Computed values

1. thermal ALD of TiSi2 on Si/Ti-terminated C54-TiSi2(131) (axes a < b < c) from TiCpCl3, then Si2Cl6, then H2, doses: 10 Pa for 2 s then 100 Pa for 10 s then 100 Pa for 10 s, with 5 s purges: a mean-field microkinetic model on RPBE//rev-vdW-DF2 (worse than guessing on published processes) (remark: this model missed its lab check; the model has no sink for the precursor's carbon, so any that stays limits growth; no growth of TiSi2, with solid TiC favoured; that may be false, as this functional puts deposition too far uphill) net per-cycle Si growth at 200 °C 0.00 atoms/nm², net per-cycle Ti growth at 200 °C 0.00 atoms/nm², net per-cycle Si growth at 300 °C 0.00 atoms/nm², net per-cycle Ti growth at 300 °C 0.00 atoms/nm²
2. thermal ALD cycle Ti(CH₃)Cl₃ → purge → SiCl₄ → purge → H₂ → purge for Ti₅Si₃ on the Si/Ti-terminated (0001) surface of Ti₅Si₃, doses: 10 Pa for 2 s then 100 Pa for 10 s then 100 Pa for 10 s, with 5 s purges: a mean-field microkinetic model on r2SCAN+rVV10//rev-vdW-DF2 (worse than guessing on published processes) (remark: this model missed its lab check; growth from the precursor alone may be false; the model has no sink for the precursor's carbon, so any that stays limits growth; some by-products' volatility is assumed; saturation is unsure, as dense layers rebuild the surface; no growth of Ti5Si3, with solid TiC favoured; that may be false, as this functional puts deposition too far uphill; the outcome rests on a by-product's vapour pressure, which is very unsure) net per-cycle Si growth at 200 °C 0.00 atoms/nm², net per-cycle Ti growth at 200 °C 0.00 atoms/nm²